Calculated properties

compound & method & remark & 0 K thermochemical limit for the reaction [eV] \\
\hline
gas-phase dissociative electron attachment e⁻ + HfF4(OMe2) → HfF3(OMe2) + F⁻ & r²SCAN-D4//ωB97X-D3(BJ) & not checked against measurements & 3.70 \\
gas-phase ion-pair formation e⁻ + B(vinyl)Cl2 → BCl2⁺ + C2H3⁻ + e⁻ & r²SCAN-D4//ωB97X-D3(BJ) & not checked against measurements & 11.64 \\
the gas-phase dissociative ionization e⁻ + AlMe(NEtMe) → Al(NEtMe)⁺ + CH3 + 2 e⁻ & PBE0-D3(BJ)//ωB97X-D3(BJ) & not checked against measurements & 9.33 \\
gas-phase ion-pair process e⁻ + SiH₂(NH₂)₂ → SiH₂(NH₂)⁺ + NH₂⁻ + e⁻ & ωB97M-V//ωB97X-D3(BJ) & not checked against measurements & 10.51 \\